Calculated properties

1. monoclinic Ca₂MoO₅(100) slab (C2, monoclinic), 8.6-Å-thick slab: DFT (LDA) (remark: doubtful: it includes the strain energy of another functional's geometry) surface energy σ 1.11 J m⁻²
2. tetragonal LaZrSi(100) slab (P4/nmm, tetragonal), 8.5-Å-thick slab: PET-MAD-S 1.6 (machine-learned potential) surface energy σ 1.36 J m⁻²
3. monoclinic La₃Ni₄Si₂(010) slab (C2/m, monoclinic), 6.0-Å-thick slab: hybrid DFT (HSE06) (remark: doubtful: it includes the strain energy of another functional's geometry) surface energy σ 1.37 J m⁻²
4. trigonal CoAg₂Cu₃(101̄0) slab (P3̄m1, trigonal), 9.2-Å-thick slab: hybrid DFT (HSE06) (remark: doubtful: it includes the strain energy of another functional's geometry) surface energy σ 1.03 J m⁻²
5. tetragonal Mg₂ScCu(100) slab (I4/mmm, tetragonal), 8.9-Å-thick slab: DFT-PBEsol surface energy σ 1.13 J m⁻²
6. trigonal YSc₂S₃(101̄0) slab (P3̄m1, trigonal), 6.4-Å-thick slab: HSEsol+SOC (remark: doubtful: it includes the strain energy of another functional's geometry) surface energy σ 1.30 J m⁻²
7. CrRh5 (P-62m), (10-10) surface, 16.0 Å film: DFT (r2SCAN) surface energy σ 2.87 J m⁻²
8. monoclinic SrPSe₃(110) slab (P2₁/c, monoclinic), 9.2-Å-thick slab: DFT-PBEsol surface energy σ 0.50 J m⁻²
9. tetragonal RuCoNiAl(100) slab (I4̄m2, tetragonal), 7.2-Å-thick slab: DFT-PBEsol surface energy σ 2.52 J m⁻²
10. tetragonal MgY₂(110) slab (P4/mmm, tetragonal), 10.3-Å-thick slab: DFT (r2SCAN) surface energy σ 0.98 J m⁻²
11. monoclinic LiAuS₂(100) slab (C2/m, monoclinic), 16.8-Å-thick slab: hybrid DFT (HSE06) surface energy σ 0.16 J m⁻²
12. Zr3Se4 (C2/m), (110) surface, 10.4 Å film: DFT-PBEsol surface energy σ 0.87 J m⁻²
13. tetragonal Mg₄HfAg₅(101) slab (P4/mmm, tetragonal), 9.4-Å-thick slab: hybrid DFT (HSE06) (remark: doubtful: it includes the strain energy of another functional's geometry) surface energy σ 1.17 J m⁻²
14. Ti2FeAl3 (P63/mmc), (10-10) surface, 8.7 Å film: DFT-PBEsol surface energy σ 1.79 J m⁻²
15. monoclinic CaAg₃Ga₃(001) slab (P2₁/m, monoclinic), 8.9-Å-thick slab: PET-OMAD-S (machine-learned potential) surface energy σ 0.92 J m⁻²
16. orthorhombic Y₂HfO₅(001) slab (Cmcm, orthorhombic), 16.1-Å-thick slab: DFT (LDA) (remark: doubtful: it includes the strain energy of another functional's geometry) surface energy σ 1.53 J m⁻²
17. trigonal Mg₂CdHgTe₄(112̄0) slab (P3m1, trigonal), 6.9-Å-thick slab: hybrid DFT (HSE06) surface energy σ 0.25 J m⁻²
18. tetragonal NaAlPo₂(101) slab (I4/mcm, tetragonal), 10.7-Å-thick slab: PET-MAD-S 1.6+D3(BJ) (machine-learned potential) surface energy σ 0.50 J m⁻²
19. monoclinic In₃AsS₃(010) slab (Cm, monoclinic), 4.0-Å-thick slab: DFT (LDA) (remark: doubtful: it includes the strain energy of another functional's geometry) surface energy σ 0.39 J m⁻²
20. Ti2WAl (Fm-3m), (110) surface, 4.5 Å film: DFT (r2SCAN) surface energy σ 2.35 J m⁻²
21. orthorhombic Mg₂YIn₃(100) slab (Cmmm, orthorhombic), 4.5-Å-thick slab: hybrid DFT (HSE06) (remark: doubtful: it includes the strain energy of another functional's geometry) surface energy σ 0.84 J m⁻²
22. tetragonal Ta₃NbMo₂(110) slab (P4/mmm, tetragonal), 9.1-Å-thick slab: SG4 (remark: doubtful: it includes the strain energy of another functional's geometry) surface energy σ 2.84 J m⁻²
23. rhombohedral Zr₂ZnN(112̄0) slab (R3̄m, rhombohedral), 8.1-Å-thick slab: vdW-DF-cx (remark: doubtful: it includes the strain energy of another functional's geometry) surface energy σ 2.33 J m⁻²
24. tetragonal Y₅PdCu₄(101) slab (P4/mmm, tetragonal), 10.1-Å-thick slab: HISS (remark: doubtful: it includes the strain energy of another functional's geometry) surface energy σ 1.37 J m⁻²
25. orthorhombic CaAuZn₂(010) slab (Cmcm, orthorhombic), 9.9-Å-thick slab: PET-MAD-S 1.6 (machine-learned potential) surface energy σ 0.81 J m⁻²
26. rhombohedral Ru₄Ir(101̄1) slab (R3̄m, rhombohedral), 6.9-Å-thick slab: DFT (r2SCAN) surface energy σ 3.15 J m⁻²
27. orthorhombic CuBiS₂(100) slab (Fdd2, orthorhombic), 5.7-Å-thick slab: vdW-DF3-opt1 (remark: doubtful: it includes the strain energy of another functional's geometry) surface energy σ 0.58 J m⁻²
28. tetragonal Ti₄NbCo₅(110) slab (P4/mmm, tetragonal), 8.2-Å-thick slab: DFT (r2SCAN) (remark: doubtful) surface energy σ 2.35 J m⁻²
29. monoclinic Cu₂SbTe₃(010) slab (Cc, monoclinic), 7.3-Å-thick slab: DFT-PBEsol surface energy σ 0.16 J m⁻²
30. tetragonal Y₄PtIn₃(110) slab (P4/mmm, tetragonal), 12.5-Å-thick slab: r2SCAN+SOC (remark: doubtful: it includes the strain energy of another functional's geometry) surface energy σ 0.94 J m⁻²
31. tetragonal Cu₂ZnBr₄(101) slab (I4̄2m, tetragonal), 14.9-Å-thick slab: PBEsol+U (remark: doubtful: it includes the strain energy of another functional's geometry) surface energy σ 0.11 J m⁻²
32. Cs4RuO4 (C2/m), (010) surface, 13.2 Å film: BEEF-vdW (remark: doubtful: it includes the strain energy of another functional's geometry) surface energy σ 0.44 J m⁻²